According to DFT (LDA), GaYN₂ in R3̄m, No. 166 has a calculated minimum vertical band gap of 2.154 eV.
At the HSE06@PBE level, MoW₂O₉ in Cmmm, No. 65 shows a calculated minimum vertical band gap of 2.624 eV.
At the PW91 level, HfSi2O6 in C2 shows a calculated minimum vertical band gap of 5.330 eV.
At the PBE+D3 level, GaCuSSe in Cc, No. 9 (ε_biax = +0.75% in the (001) plane) shows a calculated minimum vertical band gap of 0.326 eV. In experiments on unstrained GaCuSSe (I-42d), the optical gap is 1.92 eV (temperature not clearly stated, probably 77 K, absorption).